First-principles data

Q: What does r2SCAN molecular dynamics give for one impact of a neutral 25 eV Kr atom on bare α-quartz SiO2(0001), closed by siloxane bridges (incident along the normal, aimed at a point 0.1 Å from the highest Si atom, on a line that passes 1.57 Å from O at the top and 1.51 Å from O 0.1 Å below the top, slab at 0 K) (remark: not checked against measurements; one trajectory, not a mean)?
A: The Kr kinetic energy after reflection is 1.03 eV, the kinetic energy of reflected krypton normalised to its impact energy (E/E_0) is 4.1 %, the exit angle of the scattered Kr from the surface normal is 23 deg and the scattering angle of reflected Kr relative to the incident direction is 157 deg.